We ran r2SCAN on TlPuTeO6 (C2/m) and found that its ΔE to next VB (same spin) is 0.08 eV.
We ran r²SCAN+U on NaNi(SO4)F·2H2O (P21/m) and found that its ΔE to next VB (same spin) is 0.03 eV.
When GdMnSbO6 (P312) is calculated with r²SCAN+U, the ΔE to next VB (same spin) is 0.07 eV.
We ran r²SCAN+U on SrCo2(PO4)2·2H2O (C2/m) and found that its ΔE to next VB (same spin) is 0.20 eV.
We ran r²SCAN+rVV10 on RbPuSe4 (P4/nbm) and found that its ΔE to next VB (same spin) is 0.00 eV.
When BaMn2Se3 (Cmcm) is calculated with r²SCAN+rVV10, the ΔE to next VB (same spin) is 0.01 eV.
When Tl5MnBr8 (C2) is calculated with r²SCAN+U+rVV10, the ΔE to next VB (same spin) is 0.01 eV.
When FeV2O5 (Cmcm) is calculated with r²SCAN+U, the ΔE to next VB (same spin) is 0.00 eV.
When FrVCl3 (P63/mmc) is calculated with r²SCAN+U+rVV10, the ΔE to next VB (same spin) is 0.00 eV.
When ThFeAsN (P4/nmm) is calculated with r2SCAN, the ΔE to next VB (same spin) is 0.65 eV.
We ran r2SCAN on Na3ZrV2S6 (C2/m) and found that its ΔE to next VB (same spin) is 0.04 eV.
We ran r2SCAN on barium monoferrite (BaFe2S4) (I4/m) and found that its ΔE to next VB (same spin) is 0.20 eV.
When ZnCoO(PO4) (P-1) is calculated with r²SCAN+U, the ΔE to next VB (same spin) is 0.05 eV.
When K3Na3MnBr8 (R-3m) is calculated with r²SCAN+U+rVV10, the ΔE to next VB (same spin) is 0.01 eV.
We ran r²SCAN+U on FeIn(AsO4)2 (I-4m2) and found that its ΔE to next VB (same spin) is 0.04 eV.
When SrIrVO6 (C2) is calculated with r2SCAN, the ΔE to next VB (same spin) is 0.01 eV.
We ran r²SCAN+rVV10 on Ca5MnSe6 (C2/m) and found that its ΔE to next VB (same spin) is 0.00 eV.
We ran r²SCAN+U on CH3CeO7S (P41) and found that its ΔE to next VB (same spin) is 0.00 eV and its absolute VBM↑–VBM↓ separation is 2.12 eV.
When CdFe2F6 (P42/mnm) is calculated with r²SCAN+U, the ΔE to next VB (same spin) is 0.00 eV.
We ran r²SCAN+U on iron(III) tantalate (Cmmm) and found that its ΔE to next VB (same spin) is 0.03 eV.
When Na2LiPuCl6 (R3) is calculated with r²SCAN+rVV10, the ΔE to next VB (same spin) is 0.23 eV and the absolute VBM↑–VBM↓ separation is 2.55 eV.
When Cs3F5 (Fdd2) is calculated with r2SCAN, the ΔE to next VB (same spin) is 0.00 eV.
We ran r²SCAN+U on Mg(VO)2(PO4)2 (C2/m) and found that its ΔE to next VB (same spin) is 0.17 eV.
When K2TlCrI6 (R-3) is calculated with r²SCAN+U+rVV10, the ΔE to next VB (same spin) is 0.00 eV.